First-principles data

cubic boron arsenide, Si hopping between interstitial positions, path: the lowest for long-range travel, charge 0 by r²SCAN (remark: a rival form or path lies close; not checked against measurements) → migration barrier at a hydrostatic volume change of -1.5% 1.881 eV, migration barrier at a hydrostatic volume change of +1.5% 1.942 eV, migration barrier at -2% biaxial strain in the (001) plane in the most favourable orientation 2.035 eV, migration barrier at -1% strain under uniaxial stress along [110] in the most favourable orientation 1.939 eV, migration barrier at +1% strain under uniaxial stress along [110] in the most favourable orientation 1.882 eV
BN (space group F-43m), O migration by the vacancy mechanism, path: the lowest for long-range travel, on N's site, paired with a vacancy of N, charge +2 by r²SCAN (remark: the pair may not be bound; a rival form or path lies close; not checked against measurements) → migration barrier at a hydrostatic volume change of -1.5% 7.113 eV, migration barrier at a hydrostatic volume change of +1.5% 6.716 eV, migration barrier at -2% biaxial strain in the (001) plane in the most favourable orientation 6.608 eV, migration barrier at +2% biaxial strain in the (001) plane in the most favourable orientation 6.099 eV, migration barrier at -1% strain under uniaxial stress along [110] in the most favourable orientation 6.765 eV, migration barrier at +1% strain under uniaxial stress along [110] in the most favourable orientation 6.711 eV
anatase titanium dioxide (space group I4_1/amd), Ca hopping between interstitial positions, path: the lowest for long-range travel, charge +2 by r²SCAN (remark: a rival form or path lies close; not checked against measurements) → migration barrier at a hydrostatic volume change of -1.5% 0.849 eV, migration barrier at a hydrostatic volume change of +1.5% 0.723 eV, migration barrier at -1% strain under uniaxial stress along [100] in the most favourable orientation 0.785 eV, migration barrier at +1% strain under uniaxial stress along [100] in the most favourable orientation 0.761 eV
calcium fluoride (CaF2) (space group Fm-3m), diffusion of the Li_Ca-Va_Ca complex, path: the lowest for long-range travel, charge -3 by r²SCAN (remark: the pair may not be bound; a rival form or path lies close; not checked against measurements) → migration barrier at a hydrostatic volume change of -1.5% 1.802 eV, migration barrier at a hydrostatic volume change of +1.5% 1.675 eV, migration barrier at +2% biaxial strain in the (001) plane in the most favourable orientation 1.447 eV, migration barrier at -1% strain under uniaxial stress along [110] in the most favourable orientation 1.679 eV, migration barrier at +1% strain under uniaxial stress along [110] in the most favourable orientation 1.679 eV
cubic yttria, Fe hopping between interstitial positions, path: the lowest for long-range travel, charge 0 by r²SCAN (remark: a rival form or path lies close; the supercell may bias an open shell's anisotropy; not checked against measurements) → migration barrier at a hydrostatic volume change of -1.5% 0.940 eV, migration barrier at a hydrostatic volume change of +1.5% 0.877 eV, migration barrier at -2% biaxial strain in the (001) plane in the most favourable orientation 0.849 eV, migration barrier at +2% biaxial strain in the (001) plane in the most favourable orientation 0.777 eV, migration barrier at -1% strain under uniaxial stress along [110] in the most favourable orientation 0.871 eV, migration barrier at +1% strain under uniaxial stress along [110] in the most favourable orientation 0.863 eV
zinc-blende aluminum arsenide, diffusion of the Ti_Al-Va_Al complex, path: the lowest for long-range travel, charge -2 by r²SCAN (remark: not checked against measurements) → migration barrier at a hydrostatic volume change of -1.5% 1.660 eV, migration barrier at a hydrostatic volume change of +1.5% 1.708 eV, migration barrier at -2% biaxial strain in the (001) plane in the most favourable orientation 1.505 eV, migration barrier at -1% strain under uniaxial stress along [110] in the most favourable orientation 1.636 eV, migration barrier at +1% strain under uniaxial stress along [110] in the most favourable orientation 1.670 eV
face-centered cubic silver, diffusion of the Pt_Ag-Va_Ag complex, path: the lowest for long-range travel by GGA-PBEsol (remark: a rival form or path lies close; this method missed its lab check) → migration barrier at a hydrostatic volume change of -1.5% 1.357 eV, migration barrier at a hydrostatic volume change of +1.5% 1.295 eV, migration barrier at -2% biaxial strain in the (111) plane in the most favourable orientation 1.330 eV, migration barrier at +2% biaxial strain in the (111) plane in the most favourable orientation 1.253 eV, migration barrier at -1% strain under uniaxial stress along [100] in the most favourable orientation 1.296 eV, migration barrier at +1% strain under uniaxial stress along [100] in the most favourable orientation 1.256 eV
rock-salt titanium nitride, diffusion of the Ni_Ti-Va_Ti complex, path: the lowest for long-range travel by GGA-PBEsol (remark: not checked against measurements) → migration barrier at a hydrostatic volume change of -1.5% 2.811 eV, migration barrier at a hydrostatic volume change of +1.5% 2.523 eV, migration barrier at +2% biaxial strain in the (001) plane in the most favourable orientation 2.303 eV, migration barrier at -1% strain under uniaxial stress along [100] in the most favourable orientation 2.692 eV, migration barrier at +1% strain under uniaxial stress along [100] in the most favourable orientation 2.569 eV
rock-salt zirconium nitride, diffusion of the Ni_Zr-Va_Zr complex, path: the lowest for long-range travel by GGA-PBEsol (remark: a rival form or path lies close; not checked against measurements) → migration barrier at a hydrostatic volume change of -1.5% 2.844 eV, migration barrier at a hydrostatic volume change of +1.5% 2.591 eV, migration barrier at -2% biaxial strain in the (001) plane in the most favourable orientation 2.898 eV, migration barrier at +2% biaxial strain in the (001) plane in the most favourable orientation 2.472 eV, migration barrier at -1% strain under uniaxial stress along [100] in the most favourable orientation 2.778 eV, migration barrier at +1% strain under uniaxial stress along [100] in the most favourable orientation 2.653 eV